## zinc-blende CdS
LDA results
remark: doubtful: it includes the strain energy of another functional's geometry
energy relative to the wurtzite structure: 0.93 meV/atom

## ZnTe [R3m, rhombohedral]
GGA-PBEsol results
energy relative to the wurtzite structure: -4.95 meV/atom

## zinc-blende CdSe
GGA-PBEsol results
energy relative to the wurtzite structure: -1.14 meV/atom

## rock-salt BeO
GGA-PBE results
energy relative to the wurtzite structure: 488.2 meV/atom

## B1 ZnO
PET-OMat-S (machine-learned potential) results
energy relative to the wurtzite structure: 151.9 meV/atom